[r²SCAN] WRu2Pt4 (space group C2/m): C_abs/V of a small sphere in water (400–700 nm) = 8.5 μm²/μm³, C_abs/V of a small sphere in water (700–1350 nm) = 2.3 μm²/μm³
[r²SCAN] ScZr3Al2 (space group Pnma): C_abs/V of a small sphere in water (400–700 nm) = 14 μm²/μm³, C_abs/V of a small sphere in water (700–1350 nm) = 4.4 μm²/μm³
[r²SCAN] SrRuIn4 (space group Pmma): C_abs/V of a small sphere in water (400–700 nm) = 14 μm²/μm³, C_abs/V of a small sphere in water (700–1350 nm) = 5.2 μm²/μm³
[r²SCAN] Pt2Mg9Sr (space group No. 141): C_abs/V of a small sphere in water (400–700 nm) = 22 μm²/μm³, C_abs/V of a small sphere in water (700–1350 nm) = 3.3 μm²/μm³
[r²SCAN] TiRhPdAl (space group I-4m2): C_abs/V of a small sphere in water (400–700 nm) = 10 μm²/μm³, C_abs/V of a small sphere in water (700–1350 nm) = 4.4 μm²/μm³
[r2SCAN+rVV10] NbS4I (space group C2/c): C_abs/V of a small sphere in water (400–700 nm) = 9.5 μm²/μm³, C_abs/V of a small sphere in water (700–1350 nm) = 8.3 μm²/μm³
[r²SCAN] VFe6Al (space group P4/mmm): C_abs/V of a small sphere in water (400–700 nm) = 11 μm²/μm³, C_abs/V of a small sphere in water (700–1350 nm) = 4.8 μm²/μm³
[r²SCAN] Bi2RhZr4 (space group No. 140): C_abs/V of a small sphere in water (400–700 nm) = 13 μm²/μm³, C_abs/V of a small sphere in water (700–1350 nm) = 4.9 μm²/μm³
[r²SCAN] Cu4PdY (space group No. 216): C_abs/V of a small sphere in water (400–700 nm) = 19 μm²/μm³, C_abs/V of a small sphere in water (700–1350 nm) = 6.4 μm²/μm³
[r²SCAN] LaFe2Al2B (space group P4/mmm): C_abs/V of a small sphere in water (400–700 nm) = 16 μm²/μm³, C_abs/V of a small sphere in water (700–1350 nm) = 6.5 μm²/μm³
[r²SCAN] ScPd5Cu2 (space group Pbam): C_abs/V of a small sphere in water (400–700 nm) = 16 μm²/μm³, C_abs/V of a small sphere in water (700–1350 nm) = 4.1 μm²/μm³
[r²SCAN] In2Ag2PdNiZr2 (space group No. 115): C_abs/V of a small sphere in water (400–700 nm) = 14 μm²/μm³, C_abs/V of a small sphere in water (700–1350 nm) = 6.0 μm²/μm³
[r²SCAN] Ca2PtCu2 (space group Immm): C_abs/V of a small sphere in water (400–700 nm) = 22 μm²/μm³, C_abs/V of a small sphere in water (700–1350 nm) = 9.4 μm²/μm³
[r²SCAN] Mo (space group No. 223): C_abs/V of a small sphere in water (400–700 nm) = 9.3 μm²/μm³, C_abs/V of a small sphere in water (700–1350 nm) = 2.5 μm²/μm³
[r²SCAN] YMgPdAu (space group F-43m): C_abs/V of a small sphere in water (400–700 nm) = 39 μm²/μm³, C_abs/V of a small sphere in water (700–1350 nm) = 2.2 μm²/μm³
[r²SCAN] Ga3Fe3Mn2 (space group No. 47): C_abs/V of a small sphere in water (400–700 nm) = 17 μm²/μm³, C_abs/V of a small sphere in water (700–1350 nm) = 5.7 μm²/μm³